Calculated properties

r²SCAN predicts that Zn₃Cu₄Ni (Immm, #71) has a mean Bader effective charge QB of Ni of -0.24 e, a mean Bader effective charge QB of Cu of -0.09 e and a mean Bader effective charge QB of Zn of 0.21 e.

r²SCAN gives AlZnPtNi (F4̄3m, #216) a mean Bader effective charge QB of Ni of -0.43 e, a mean Bader effective charge QB of Pt of -2.08 e, a mean Bader effective charge QB of Zn of 0.48 e and a mean Bader effective charge QB of Al of 2.03 e.

r2SCAN+U gives Mn₂Zn₄K₂Si₄O₁₅ (Imm2, #44) a mean Bader effective charge QB of K of 0.87 e, a mean Bader effective charge QB of Zn of 1.36 e, a mean Bader effective charge QB of Mn of 1.53 e, a mean Bader effective charge QB of Si of 3.31 e and a mean Bader effective charge QB of O of -1.56 e.

r2SCAN+U+rVV10 gives Cu₂LiCs₂Br₆ (C2/m, #12) a mean Bader effective charge QB of Cs of 0.86 e, a mean Bader effective charge QB of Li of 0.91 e, a mean Bader effective charge QB of Cu of 0.62 e and a mean Bader effective charge QB of Br of -0.64 e.

r²SCAN predicts that YbLiAs (Pnma, #62) has a mean Bader effective charge QB of Li of 0.85 e, a mean Bader effective charge QB of Yb of 1.33 e and a mean Bader effective charge QB of As of -2.18 e.

r2SCAN+rVV10 predicts that CdAg₂Cs₃Cl₉ (P3̄m1, #164) has a mean Bader effective charge QB of Cs of 0.87 e, a mean Bader effective charge QB of Ag of 0.84 e, a mean Bader effective charge QB of Cd of 1.21 e and a mean Bader effective charge QB of Cl of -0.61 e.

r2SCAN+rVV10 predicts that ordered Cs₂RbSb₀.₅As₀.₅ (P6̄m2, #187) has a mean Bader effective charge QB of Cs of 0.62 e, a mean Bader effective charge QB of Rb of 0.67 e, a mean Bader effective charge QB of Sb of -1.91 e and a mean Bader effective charge QB of As of -1.92 e.

r2SCAN+rVV10 predicts that C₂₈H₃₆N₁₂ (P1̄, #2) has a mean Bader effective charge QB of C of 0.29 e, a mean Bader effective charge QB of H of 0.05 e and a mean Bader effective charge QB of N of -0.82 e.